First-principles data

formula  system  theory  mean internuclear distance r of the bonds taking part in the stretch [angstrom]
SiO2(101) (α-cristobalite, 4.9 single silanols/nm²)  band of the symmetric N-C stretch of CH3 bonded to N (2 modes per cell) at the reacting site before the step O-Hf(C5H5)(NMe2)2* → O-HfH(C5H5)(NMe2)* + MeN=CH2 (earlier: HfCp(NMe2)3 binds at O-H and loses NMe2 as HNMe2), 1.6 nm² supercell  PBEsol  1.457